First-principles data

At the evGW@r2SCAN level, BiLi<sub>9</sub>Sb<sub>2</sub> (space group Immm) shows a calculated minimum direct energy gap of 1.407 eV.
According to HSE06+D3, CClSb (space group I4mm) has a calculated minimum direct energy gap of 3.364 eV, an elastic tensor component C<sub>11</sub> of 2.32 GPa, an elastic tensor component C<sub>12</sub> of 3.06 GPa, an elastic tensor component C<sub>13</sub> of 1.40 GPa, an elastic tensor component C<sub>33</sub> of 4.65 GPa and an elastic tensor component C<sub>44</sub> of -0.89 GPa.